Formula  Space group  Theory  Remark  Largest ¹¹³Cd shielding span [ppm]
rhombohedral K4CdP2 (potassium cadmium phosphide)  R-3m  DFT-PBEsol  with PBEsol standing in  3263
orthorhombic K2BaCdP2 (potassium barium cadmium phosphide)  Pmc21  DFT-PBEsol  with PBEsol standing in  420